Simulation summary

At the HSE06 level, Bi2CdZn2 [#164] shows a calculated E_gap of 0.00 eV.

According to r²SCAN, Ni4S4Zr [#121] has a second-order elastic constant C33 of 140.0 GPa, a second-order elastic constant C44 of 21.73 GPa, an isotropic Poisson ratio (VRH) of 0.400, a longitudinal wave velocity of the polycrystalline aggregate of 5.237 km s⁻¹, an isotropic aggregate VS of 2.135 km s⁻¹ and a θD^el of 282.0 K.

According to r²SCAN, C2Sc4SeSn [#187] has a formation energy per atom of -1.11 eV atom⁻¹.

At the SevenNet-l3i5 (machine-learned potential) level, CrN7Ti5Zr [#160] shows a mean atomic volume of 9.8 A^3/atom.

According to GW (G₀W₀@r2SCAN), CS2 [P42/mnm] has a calculated E_gap of 6.10 eV.

According to r²SCAN, C6CrNb2Ta3 [#156] (uniaxial strain ∥ [1-100]: -4.5%) has a total magnetic moment per atom of 0.18 Bohr magnetons per atom.

According to WC, RuS4Sr2 [#139] (at 4 GPa) has a mean atomic volume of 21.4 A^3/atom.

According to HSE06, AlIrLu [#189] (remark: doubtful: it includes the strain energy of another functional's geometry) has a formation energy per atom of -1.03 eV atom⁻¹.